Calculated properties

crystal & system & functional & remark & diffusion cross section at 100 eV [Å²] & diffusion cross section at 300 eV [Å²] & diffusion cross section at 1000 eV [Å²] & diffusion cross section at 3000 eV [Å²] \\
\hline
neutral Co atom interacting with a neutral Ag atom in vacuum & lowest electronic state found, classical scattering, repulsive part of the potential, vs. center-of-mass energy & scalar-relativistic MP2 & not checked against measurements; less sure, as one determinant describes the pair poorly & 4.09 & 2.55 & 1.40 & 0.766 \\
neutral Ne atom interacting with a neutral Ge atom in vacuum & lowest electronic state found, classical scattering, repulsive part of the potential, vs. center-of-mass energy & scalar-relativistic r²SCAN & not checked against measurements & 2.71 & 1.63 & 0.767 & 0.348 \\
neutral Zr atom interacting with a neutral Pd atom in vacuum & lowest electronic state found, classical scattering, repulsive part of the potential, vs. center-of-mass energy & scalar-relativistic LDA & not checked against measurements & 4.52 & 3.01 & 1.76 & 0.939 \\
neutral Ca atom interacting with a neutral Kr atom in vacuum & lowest electronic state found, classical scattering, repulsive part of the potential, vs. center-of-mass energy & scalar-relativistic ωB97M-V & not checked against measurements & 4.51 & 2.55 & 1.22 & 0.588 \\